We ran GGA-PBEsol on ZnAuAg₃ (No. 8) (remark: doubtful: the cell and its end members may not have kept one structure) and found that its Au₂Ag₃–Zn₂Ag₃ mixing energy (C2/m endmembers as reference) is -19.64 meV atom⁻¹.